Calculated properties

We ran r²SCAN on an oxygen-on-carbon substitution adjacent to a phosphorus-on-carbon substitution in 4H-SiC (lowest formation energy configuration for each q) (remark: the pair may not be bound; not checked against measurements) and found that its lowest diagonal component of the elastic dipole tensor in its principal axes, for charge state +3 and a Fermi level at the valence band edge (positive if it swells the crystal) is 4.2 eV, its median eigenvalue of Pij for q = +3 and EF = Ev (positive = lattice expansion) is 20.2 eV and its most positive principal value of the elastic dipole tensor for charge state +3, Fermi level pinned at the VBM (positive for an expansive defect) is 25.9 eV.

We ran DD-r2SCAN on Ti on Hf's site in monoclinic HfO2 (space group P21/c) (in its lowest form at each charge) (remark: not checked against measurements) and found that its algebraically smallest eigenvalue of Pij, the elastic dipole tensor, in the 0 charge state (positive if the crystal expands) is -10.3 eV, its median of the three elastic dipole tensor eigenvalues for the defect with charge 0 (positive when the crystal tends to expand) is -6.8 eV and its largest principal value of the elastic dipole tensor in charge state 0 (positive for lattice expansion) is -5.2 eV.